Relaxed structures from a DFT study of Ag on Ge's site at the 30° Shockley partial in Ge (Fd-3m)

They can include metastable forms and reference structures, such as a clean host or a free molecule. Learned potentials proposed many of the starting structures, and made any amorphous part.

The defect in the perfect supercell (AgGe575, charge -2, net moment 1 μB), relaxed in r2SCAN:
576
Lattice="20.8635 -19.6703 0 20.8635 19.6703 0 0 0 16.0607" pbc="T T T"
Ge 20.864 -17.212 0.001
Ge 23.18 -16.393 0.001
Ge 16.228 -13.931 0.002
Ge 23.181 -13.935 0.002
Ge 18.546 -13.111 0
Ge 25.496 -13.116 0.001
Ge 11.59 -10.655 0
Ge 18.546 -10.653 0.001
Ge 25.499 -10.657 0.004
Ge 13.908 -9.835 0
Ge 20.864 -9.835 0
Ge 13.91 -7.376 0
Ge 20.865 -7.377 0
Ge 27.805 -7.375 0.021
Ge 9.272 -6.556 -0.001
Ge 16.227 -6.556 0
Ge 23.182 -6.559 0.001
Ge 9.273 -4.097 0
Ge 16.23 -4.098 0
Ge 23.19 -4.1 0.001
Ge 4.633 -3.279 0
Ge 11.592 -3.276 0
Ge 18.549 -3.279 0
Ge 25.511 -3.285 -0.001
Ge 4.635 -0.821 0
Ge 11.592 -0.818 0
Ge 18.548 -0.821 -0.001
Ge 25.508 -0.825 0.001
Ge 32.45 -0.811 0.019
Ge 39.41 -0.82 -0.001
Ge -0.002 -0.001 0.002
Ge 6.954 -0.001 0.001
Ge 13.91 0.004 -0.001
Ge 20.867 0 0
Ge 27.828 -0.007 -0.001
Ge 6.955 2.457 0
Ge 20.864 2.46 -0.001
Ge 27.821 2.453 0.001
Ge 34.774 2.46 0.004
Ge 9.273 3.28 0.001
Ge 23.183 3.278 -0.001
Ge 30.138 3.279 0
Ge 37.092 3.282 0
Ge 23.179 5.738 -0.002
Ge 30.135 5.737 0
Ge 11.59 6.57 0
Ge 25.498 6.556 -0.001
Ge 32.453 6.557 0
Ge 25.496 9.016 -0.002
Ge 27.815 9.837 -0.001
Ge 13.9 9.886 0.006
Ge 13.86 12.341 0.019
Ge 27.817 12.296 -0.001
Ge 16.187 13.106 0.012
Ge 23.178 15.571 -0.002
Ge 18.537 16.389 0.002
Ge 19.702 -16.393 2.008
Ge 19.703 -13.935 2.009
Ge 26.662 -13.932 2.008
Ge 15.067 -13.111 2.009
Ge 22.02 -13.115 2.009
Ge 15.067 -10.654 2.009
Ge 22.02 -10.656 2.01
Ge 28.981 -10.649 2.004
Ge 10.43 -9.834 2.007
Ge 17.385 -9.834 2.008
Ge 24.336 -9.836 2.01
Ge 31.299 -9.826 1.999
Ge 10.433 -7.376 2.006
Ge 17.386 -7.376 2.008
Ge 24.325 -7.377 2.019
Ge 31.296 -7.365 1.997
Ge 12.75 -6.556 2.006
Ge 19.704 -6.559 2.008
Ge 26.638 -6.563 2.017
Ge 33.627 -6.566 2.035
Ge 5.795 -4.098 2.007
Ge 12.752 -4.097 2.007
Ge 19.709 -4.1 2.007
Ge 26.671 -4.103 2.009
Ge 33.604 -4.103 2.001
Ge 8.113 -3.278 2.008
Ge 15.07 -3.277 2.007
Ge 22.027 -3.28 2.007
Ge 28.998 -3.294 1.992
Ge 35.925 -3.286 2
Ge 1.161 -0.82 2.008
Ge 8.115 -0.82 2.008
Ge 15.07 -0.818 2.006
Ge 22.027 -0.821 2.007
Ge 28.985 -0.83 2.008
Ge 35.928 -0.826 2.005
Ge 3.478 0 2.009
Ge 10.433 0.001 2.008
Ge 17.389 0.001 2.006
Ge 24.346 -0.003 2.007
Ge 31.294 0.018 2.016
Ge 38.245 -0.003 2.006
Ge 3.479 2.459 2.008
Ge 10.433 2.458 2.008
Ge 17.386 2.46 2.004
Ge 24.343 2.456 2.007
Ge 31.291 2.471 2.017
Ge 38.248 2.456 2.008
Ge 5.796 3.28 2.008
Ge 12.751 3.281 2.008
Ge 19.704 3.281 2.006
Ge 26.661 3.276 2.007
Ge 33.612 3.282 2.01
Ge 12.75 5.739 2.004
Ge 19.7 5.74 2.003
Ge 26.658 5.735 2.007
Ge 33.612 5.739 2.01
Ge 8.115 6.562 2.006
Ge 15.07 6.555 2.011
Ge 22.019 6.559 2.006
Ge 28.976 6.558 2.007
Ge 15.056 9.012 1.996
Ge 22.017 9.018 2.003
Ge 28.975 9.016 2.006
Ge 17.373 9.845 2.004
Ge 24.337 9.835 2.006
Ge 17.393 12.307 2
Ge 24.339 12.295 2.004
Ge 19.712 13.113 2.014
Ge 26.657 13.114 2.006
Ge 19.705 15.572 2.006
Ge 22.022 16.391 2.009
Ge 20.863 -17.214 4.016
Ge 23.181 -16.392 4.016
Ge 16.225 -13.935 4.016
Ge 23.183 -13.933 4.016
Ge 18.542 -13.115 4.016
Ge 25.5 -13.112 4.015
Ge 11.589 -10.653 4.016
Ge 18.543 -10.656 4.017
Ge 25.502 -10.653 4.016
Ge 13.907 -9.834 4.016
Ge 20.86 -9.836 4.017
Ge 27.82 -9.833 4.013
Ge 13.907 -7.376 4.015
Ge 20.855 -7.377 4.021
Ge 27.816 -7.373 4.017
Ge 9.275 -6.556 4.013
Ge 16.224 -6.556 4.015
Ge 23.169 -6.558 4.023
Ge 30.139 -6.563 4.01
Ge 9.274 -4.098 4.015
Ge 16.229 -4.098 4.015
Ge 23.187 -4.099 4.017
Ge 30.141 -4.102 4.015
Ge 37.084 -4.1 4.011
Ge 4.637 -3.278 4.016
Ge 11.592 -3.277 4.015
Ge 18.549 -3.281 4.014
Ge 25.508 -3.281 4.014
Ge 32.46 -3.279 4.013
Ge 4.639 -0.819 4.016
Ge 11.593 -0.82 4.015
Ge 18.549 -0.823 4.012
Ge 25.503 -0.822 4.017
Ge 32.45 -0.819 4.018
Ge 39.406 -0.823 4.014
Ge 6.956 0.002 4.016
Ge 13.912 0.001 4.015
Ge 20.867 -0.001 4.014
Ge 27.823 -0.007 4.014
Ge 34.771 -0.003 4.014
Ge 6.958 2.461 4.015
Ge 13.911 2.459 4.014
Ge 20.865 2.458 4.013
Ge 27.819 2.454 4.016
Ge 34.77 2.455 4.016
Ge 9.275 3.283 4.015
Ge 16.232 3.273 4.016
Ge 23.183 3.277 4.014
Ge 30.133 3.288 4.021
Ge 37.088 3.276 4.016
Ge 9.276 5.742 4.014
Ge 16.228 5.729 4.015
Ge 23.181 5.736 4.013
Ge 30.131 5.744 4.02
Ge 11.594 6.564 4.013
Ge 18.543 6.56 4.013
Ge 25.499 6.556 4.014
Ge 32.452 6.559 4.016
Ge 11.59 9.023 4.01
Ge 18.538 9.02 4.009
Ge 25.499 9.015 4.013
Ge 13.911 9.84 4.009
Ge 20.86 9.836 4.013
Ge 27.816 9.838 4.013
Ge 13.902 12.299 4.033
Ge 20.874 12.296 4.016
Ge 27.822 12.296 4.011
Ge 16.225 13.11 4.01
Ge 23.19 13.113 4.018
Ge 23.184 15.572 4.015
Ge 18.541 16.387 4.014
Ge 20.861 19.668 4.015
Ge 19.702 -16.394 6.023
Ge 19.703 -13.935 6.023
Ge 26.662 -13.93 6.023
Ge 15.065 -13.114 6.023
Ge 22.021 -13.114 6.023
Ge 15.065 -10.655 6.023
Ge 22.023 -10.655 6.024
Ge 28.98 -10.649 6.023
Ge 10.429 -9.833 6.023
Ge 17.382 -9.835 6.023
Ge 24.34 -9.835 6.024
Ge 10.431 -7.375 6.023
Ge 17.379 -7.376 6.024
Ge 24.339 -7.375 6.025
Ge 31.293 -7.371 6.026
Ge 12.749 -6.556 6.023
Ge 19.694 -6.557 6.024
Ge 26.66 -6.56 6.026
Ge 33.616 -6.558 6.021
Ge 5.799 -4.097 6.022
Ge 12.751 -4.098 6.023
Ge 19.707 -4.099 6.024
Ge 26.665 -4.1 6.025
Ge 33.608 -4.098 6.027
Ge 8.116 -3.277 6.023
Ge 15.069 -3.279 6.023
Ge 22.027 -3.279 6.024
Ge 28.985 -3.285 6.026
Ge 35.93 -3.285 6.024
Ge 1.159 -0.821 6.023
Ge 8.117 -0.818 6.023
Ge 15.071 -0.821 6.022
Ge 22.025 -0.82 6.024
Ge 28.98 -0.825 6.025
Ge 35.927 -0.825 6.024
Ge 3.477 0 6.023
Ge 10.434 0.003 6.023
Ge 17.392 -0.008 6.021
Ge 24.344 -0.002 6.025
Ge 31.297 0 6.027
Ge 38.246 -0.005 6.023
Ge 17.392 2.447 6.019
Ge 3.479 2.459 6.023
Ge 10.435 2.461 6.023
Ge 24.341 2.457 6.024
Ge 31.292 2.459 6.025
Ge 38.247 2.455 6.023
Ge 5.797 3.281 6.023
Ge 12.753 3.282 6.022
Ge 19.706 3.278 6.021
Ge 26.66 3.275 6.024
Ge 33.611 3.277 6.024
Ge 12.751 5.74 6.022
Ge 19.704 5.737 6.02
Ge 26.657 5.735 6.023
Ge 33.61 5.736 6.023
Ge 8.117 6.562 6.023
Ge 15.072 6.556 6.02
Ge 22.023 6.556 6.021
Ge 28.972 6.565 6.024
Ge 15.064 9.014 6.018
Ge 22.021 9.015 6.02
Ge 28.973 9.022 6.023
Ge 10.437 9.839 6.023
Ge 17.383 9.838 6.019
Ge 24.34 9.835 6.021
Ge 17.387 12.299 6.019
Ge 24.355 12.294 6.02
Ge 19.708 13.112 6.02
Ge 26.669 13.114 6.021
Ge 19.703 15.571 6.022
Ge 22.021 16.39 6.022
Ge 20.863 -17.214 8.031
Ge 23.181 -16.392 8.03
Ge 16.225 -13.935 8.03
Ge 23.183 -13.933 8.03
Ge 18.542 -13.115 8.03
Ge 25.501 -13.112 8.031
Ge 11.589 -10.653 8.03
Ge 18.543 -10.656 8.03
Ge 25.502 -10.653 8.031
Ge 13.907 -9.834 8.031
Ge 20.86 -9.836 8.03
Ge 27.821 -9.833 8.034
Ge 13.907 -7.375 8.031
Ge 20.857 -7.377 8.028
Ge 27.819 -7.373 8.035
Ge 9.274 -6.556 8.032
Ge 16.224 -6.556 8.032
Ge 23.173 -6.558 8.029
Ge 30.143 -6.564 8.046
Ge 9.274 -4.098 8.031
Ge 16.229 -4.098 8.031
Ge 23.188 -4.099 8.032
Ge 30.143 -4.104 8.037
Ge 37.085 -4.102 8.035
Ge 4.637 -3.277 8.029
Ge 11.592 -3.278 8.03
Ge 18.548 -3.28 8.032
Ge 25.509 -3.282 8.037
Ge 32.463 -3.283 8.046
Ge 4.639 -0.819 8.03
Ge 11.593 -0.82 8.03
Ge 18.548 -0.822 8.032
Ge 25.504 -0.823 8.032
Ge 32.452 -0.823 8.035
Ge 39.406 -0.824 8.032
Ge 6.956 0.002 8.03
Ge 13.911 0.001 8.03
Ge 20.866 0 8.032
Ge 27.825 -0.008 8.037
Ge 34.771 -0.004 8.034
Ge 6.958 2.461 8.03
Ge 13.911 2.459 8.03
Ge 20.864 2.459 8.031
Ge 27.82 2.453 8.033
Ge 34.77 2.455 8.031
Ge 9.275 3.283 8.03
Ge 16.233 3.269 8.023
Ge 23.182 3.278 8.032
Ge 30.134 3.285 8.03
Ge 37.088 3.276 8.031
Ge 9.276 5.742 8.032
Ge 16.231 5.723 8.021
Ge 23.18 5.737 8.031
Ge 30.132 5.742 8.029
Ge 11.595 6.563 8.031
Ge 18.544 6.558 8.026
Ge 25.498 6.556 8.031
Ge 32.452 6.559 8.03
Ge 11.592 9.023 8.035
Ge 18.541 9.018 8.029
Ge 25.498 9.015 8.031
Ge 13.914 9.838 8.027
Ge 20.861 9.836 8.026
Ge 27.815 9.838 8.032
Ge 13.905 12.297 8.006
Ge 20.88 12.295 8.021
Ge 27.82 12.296 8.033
Ge 16.227 13.108 8.027
Ge 23.194 13.113 8.022
Ge 23.184 15.572 8.029
Ge 18.541 16.387 8.031
Ge 20.861 19.668 8.03
Ge 19.702 -16.393 10.038
Ge 19.703 -13.935 10.037
Ge 26.662 -13.932 10.039
Ge 15.067 -13.112 10.038
Ge 22.02 -13.115 10.037
Ge 15.067 -10.654 10.038
Ge 22.021 -10.656 10.037
Ge 28.983 -10.65 10.043
Ge 10.43 -9.834 10.039
Ge 17.385 -9.834 10.038
Ge 24.337 -9.836 10.038
Ge 10.432 -7.376 10.039
Ge 17.386 -7.376 10.038
Ge 24.331 -7.377 10.033
Ge 12.749 -6.556 10.04
Ge 19.704 -6.558 10.039
Ge 26.646 -6.563 10.038
Ge 33.644 -6.579 10.012
Ge 5.795 -4.098 10.038
Ge 12.751 -4.097 10.039
Ge 19.709 -4.1 10.039
Ge 26.674 -4.104 10.043
Ge 8.113 -3.278 10.038
Ge 15.069 -3.277 10.039
Ge 22.027 -3.28 10.04
Ge 35.926 -3.287 10.047
Ge 1.161 -0.82 10.037
Ge 8.115 -0.82 10.038
Ge 15.07 -0.818 10.039
Ge 22.027 -0.821 10.039
Ge 28.987 -0.833 10.043
Ge 35.929 -0.827 10.042
Ge 3.478 0.001 10.037
Ge 10.432 0 10.037
Ge 17.389 0.001 10.039
Ge 24.346 -0.003 10.041
Ge 31.298 0.009 10.04
Ge 38.246 -0.004 10.04
Ge 3.479 2.459 10.038
Ge 10.433 2.458 10.037
Ge 17.386 2.46 10.039
Ge 24.342 2.456 10.039
Ge 31.292 2.465 10.035
Ge 38.248 2.455 10.038
Ge 5.796 3.28 10.038
Ge 12.751 3.281 10.036
Ge 19.704 3.281 10.038
Ge 26.661 3.276 10.04
Ge 33.613 3.281 10.038
Ge 12.751 5.738 10.039
Ge 19.699 5.74 10.038
Ge 26.658 5.735 10.039
Ge 33.612 5.739 10.037
Ge 15.074 6.546 10.023
Ge 8.116 6.562 10.04
Ge 22.019 6.559 10.038
Ge 28.975 6.558 10.039
Ge 15.063 8.998 10.033
Ge 22.017 9.018 10.038
Ge 28.975 9.017 10.039
Ge 10.438 9.843 10.047
Ge 17.375 9.843 10.031
Ge 24.336 9.836 10.037
Ge 17.405 12.305 10.031
Ge 24.339 12.295 10.038
Ge 19.719 13.111 10.021
Ge 26.657 13.115 10.039
Ge 19.705 15.571 10.039
Ge 22.021 16.391 10.036
Ge 31.308 -7.366 10.057
Ge 33.609 -4.116 10.056
Ge 29.002 -3.296 10.061
Ge 20.864 -17.213 12.045
Ge 23.18 -16.394 12.045
Ge 16.228 -13.932 12.044
Ge 23.181 -13.935 12.044
Ge 18.546 -13.111 12.046
Ge 25.497 -13.116 12.046
Ge 11.59 -10.655 12.046
Ge 18.546 -10.653 12.045
Ge 25.5 -10.656 12.043
Ge 13.908 -9.835 12.046
Ge 20.864 -9.835 12.046
Ge 27.814 -9.837 12.05
Ge 13.909 -7.376 12.046
Ge 20.865 -7.377 12.046
Ge 27.817 -7.376 12.035
Ge 9.272 -6.556 12.046
Ge 16.227 -6.556 12.046
Ge 23.183 -6.559 12.048
Ge 9.273 -4.097 12.046
Ge 16.23 -4.098 12.046
Ge 23.19 -4.1 12.047
Ge 4.633 -3.279 12.045
Ge 11.591 -3.276 12.046
Ge 18.549 -3.279 12.046
Ge 25.511 -3.285 12.05
Ge 4.635 -0.821 12.046
Ge 11.592 -0.818 12.046
Ge 18.548 -0.821 12.046
Ge 25.508 -0.825 12.048
Ge 32.456 -0.826 12.039
Ge 39.409 -0.822 12.047
Ge 6.954 -0.001 12.045
Ge 13.91 0.004 12.046
Ge 20.867 0 12.046
Ge 6.955 2.457 12.046
Ge 13.909 2.462 12.046
Ge 20.863 2.46 12.046
Ge 27.821 2.452 12.047
Ge 34.773 2.459 12.044
Ge 9.273 3.28 12.044
Ge 16.227 3.285 12.046
Ge 23.182 3.278 12.046
Ge 30.138 3.279 12.048
Ge 37.092 3.282 12.046
Ge 9.274 5.737 12.047
Ge 16.219 5.745 12.046
Ge 23.179 5.738 12.046
Ge 30.135 5.737 12.047
Ge 11.591 6.572 12.043
Ge 18.538 6.566 12.044
Ge 25.498 6.557 12.046
Ge 32.453 6.557 12.046
Ge 18.53 9.026 12.045
Ge 25.496 9.016 12.046
Ge 20.852 9.839 12.044
Ge 27.815 9.837 12.046
Ge 13.912 9.879 12.011
Ge 13.874 12.326 12.034
Ge 20.854 12.299 12.046
Ge 27.817 12.296 12.046
Ge 16.193 13.095 12.009
Ge 23.175 13.112 12.046
Ge 23.179 15.571 12.046
Ge 18.533 16.386 12.043
Ge 20.861 19.668 12.044
Ge 30.144 -6.597 12.091
Ge 30.176 -4.129 12.064
Ge 37.082 -4.109 12.058
Ge 32.495 -3.284 12.093
Ge 27.828 -0.007 12.05
Ge 34.774 0.002 12.051
Ge 11.595 9.03 12.06
Ag 33.592 -6.545 14.043
Ge 15.036 9.05 14.043
Ge 17.363 9.851 14.05
Ge 17.344 12.311 14.044
Ge 19.716 -16.375 14.053
Ge 26.641 -13.96 14.054
Ge 19.713 -13.921 14.053
Ge 15.068 -13.114 14.053
Ge 22.029 -13.106 14.053
Ge 15.068 -10.655 14.053
Ge 28.948 -10.704 14.054
Ge 22.029 -10.65 14.054
Ge 31.233 -9.86 14.052
Ge 10.43 -9.834 14.053
Ge 17.386 -9.835 14.054
Ge 24.345 -9.832 14.054
Ge 10.432 -7.376 14.053
Ge 17.387 -7.376 14.053
Ge 24.348 -7.374 14.054
Ge 31.319 -7.439 14.072
Ge 12.75 -6.556 14.053
Ge 19.704 -6.558 14.054
Ge 26.668 -6.565 14.055
Ge 5.795 -4.097 14.053
Ge 12.751 -4.097 14.053
Ge 19.709 -4.099 14.053
Ge 26.676 -4.105 14.055
Ge 33.689 -4.101 14.078
Ge 8.113 -3.277 14.053
Ge 15.069 -3.277 14.053
Ge 22.028 -3.28 14.054
Ge 29 -3.293 14.056
Ge 35.942 -3.215 14.053
Ge 1.153 -0.828 14.053
Ge 8.114 -0.819 14.053
Ge 15.07 -0.818 14.053
Ge 22.027 -0.821 14.054
Ge 28.99 -0.833 14.055
Ge 35.968 -0.778 14.054
Ge 3.468 -0.01 14.053
Ge 10.432 0.004 14.053
Ge 17.389 0.001 14.053
Ge 24.347 -0.003 14.054
Ge 31.308 -0.006 14.056
Ge 38.273 0.035 14.053
Ge 3.468 2.445 14.053
Ge 10.433 2.462 14.053
Ge 17.386 2.46 14.052
Ge 24.343 2.456 14.053
Ge 31.297 2.453 14.054
Ge 38.268 2.483 14.053
Ge 5.782 3.26 14.053
Ge 12.75 3.288 14.052
Ge 19.703 3.283 14.052
Ge 26.662 3.275 14.054
Ge 33.614 3.277 14.054
Ge 12.747 5.747 14.052
Ge 19.698 5.742 14.051
Ge 26.658 5.735 14.053
Ge 33.613 5.735 14.054
Ge 8.086 6.523 14.053
Ge 15.059 6.586 14.05
Ge 22.018 6.56 14.052
Ge 28.976 6.558 14.054
Ge 22.014 9.019 14.051
Ge 28.975 9.017 14.053
Ge 24.335 9.836 14.052
Ge 24.339 12.295 14.052
Ge 19.674 13.11 14.05
Ge 26.657 13.114 14.053
Ge 19.694 15.569 14.052
Ge 22.012 16.385 14.052
Ge 30.126 -6.595 16.03
Ge 37.085 -4.1 16.048
Ge 32.486 -3.263 16.033
Ge 11.588 9.027 16.044
Ge 27.813 -9.836 16.058
Ge 30.173 -4.127 16.052
Ge 34.773 0.004 16.058
Ge 13.909 2.462 16.059
Ge 16.227 3.286 16.057
Ge 9.273 5.737 16.059
Ge 16.219 5.746 16.054
Ge 18.538 6.566 16.058
Ge 18.53 9.026 16.054
Ge 20.852 9.839 16.058
Ge 20.853 12.299 16.054
Ge 23.174 13.112 16.058
